First-principles data

* L12 Pt₃Ag: PET-MAD-S 1.6 (machine-learned potential) energy of mixing from Pt and Ag in the Fm-3m structure 10.32 meV/atom